Calculations on CaCu5-type Co5Y (biaxial ε_∥ = -1%, (0001) plane) with SevenNet-l3i5 (machine-learned potential) yield a total energy per atom referenced to zero strain of 1.810 meV/atom and a direction-averaged in-plane stress σ_ip (positive for tension) of -2.130 GPa.

With EAM (force field), we obtain for FePtPdNi (Pmmm) (-3.6% biaxial strain in the (010) plane, other dimensions held) a total energy per atom referenced to zero strain of 47.12 meV/atom and a direction-averaged in-plane stress σ_ip (positive for tension) of -17.77 GPa.

With PET-OMat-S+D3(BJ) (machine-learned potential), we obtain for a 2D sheet of H2Mg2O3 (strained +0.75% along both in-plane axes) a total energy per atom referenced to zero strain of 0.846 meV/atom and an average in-plane stress σ_2D (+ tensile, − compressive) of 1.491 N/m.

Calculations on Nb3SbSnZr3 (R3, rhombohedral) (sheared by +3.38% between the [1-100] and [0001] axes) with PET-OMat-S (machine-learned potential) yield a total energy per atom referenced to zero strain of 3.025 meV/atom and a shear stress of 1.381 GPa.

With SevenNet-l3i5 (machine-learned potential), we obtain for W (Im-3m) (-1% biaxial strain in the (110) plane) a total energy per atom referenced to zero strain of 4.041 meV/atom and a direction-averaged in-plane stress σ_ip (positive for tension) of -4.044 GPa.

Calculations on a sheet of Hf2ZrTi2S10 (+0.5% uniaxial strain in its plane, at right angles to a shortest lattice vector) with SevenNet-l3i5 (machine-learned potential) yield a total energy per atom referenced to zero strain of 0.184 meV/atom and a 2D uniaxial stress σ (positive in tension) of 0.317 N/m.

With MACE-MPA-0 (machine-learned potential), we obtain for a 2D sheet of BrPV (strained +2% along both in-plane axes) a total energy per atom referenced to zero strain of 5.213 meV/atom and an average in-plane stress σ_2D (+ tensile, − compressive) of 1.229 N/m.

Calculations on Ge3Si (R3m, rhombohedral) (biaxial ε_∥ = -2.25%, (0001) plane) with GFN1-xTB (tight binding) yield a total energy per atom referenced to zero strain of 11.73 meV/atom and a direction-averaged in-plane stress σ_ip (positive for tension) of -3.583 GPa.

With MACE-MPA-0 (machine-learned potential), we obtain for Ag3Au (Cmmm, orthorhombic) (sheared by +1.2% between the [010] and [100] axes) a total energy per atom referenced to zero strain of 0.325 meV/atom and a shear stress of 0.486 GPa.

Calculations on In2Ga3Sb5 (Imm2) (-3.6% uniaxial strain along [100]) with r2SCAN meta-GGA yield a total energy per atom referenced to zero strain of 10.17 meV/atom and an applied uniaxial stress (σ > 0 for tension) of -2.910 GPa.

With DFT-LDA, we obtain for Br6CdCs2Pb (Pmm2, orthorhombic) (+2.4% axial strain in the [010] direction) a total energy per atom referenced to zero strain of 2.809 meV/atom and an applied uniaxial stress (σ > 0 for tension) of 1.114 GPa.

Calculations on GaInO6Sc2 (R3, rhombohedral) (biaxial ε_∥ = +1.5%, (0001) plane) with DFT-LDA yield a total energy per atom referenced to zero strain of 5.713 meV/atom and a direction-averaged in-plane stress σ_ip (positive for tension) of 5.413 GPa.